DFT results

Ru3Ga (Pm-3m, No. 221) / hybrid DFT (HSE06) / N(E) within ~0.2 eV of EF 0.656 states/eV per atom / mean magnitude of the group velocity on the Fermi surface 5.886 10⁵ m/s
IrCu6 (C2/m) / vdW-DF / N(E) within ~0.2 eV of EF 0.521 states/eV per atom
Cr2FeGa (F-43m, No. 216) / AM05 (remark: doubtful) / N(E) within ~0.2 eV of EF 0.846 states/eV per atom / mean magnitude of the group velocity on the Fermi surface 2.070 10⁵ m/s / spin polarization near EF -69.93 % / largest local magnetic moment (spin contribution) 1.053 μB
Fe13Ir3 (P4/mmm, No. 123) / DFT-PBEsol / ΔHf 0.0 eV per atom